First-principles data

When HCOOH* + Br* → HCOO* + HBr* on Mo(110) (5.3 Br/nm² precoverage) (slab area 1.12 × 10⁻¹⁴ cm² per cell) is calculated with r2SCAN+rVV10//rev-vdW-DF2 (remark: not checked against measurements; the layer rearranges into a higher form than its reference, and a lower one may exist), the ΔE_r (each adsorbed species calculated separately) is 1.12 eV.

When the surface reaction CCC(C)CCHCO_ads → CHCC(C)CC_ads + CO_ads over Ru(10-11) is calculated with rev-vdW-DF2 (remark: not checked against measurements), the ΔE_r (each adsorbed species calculated separately) is -0.67 eV.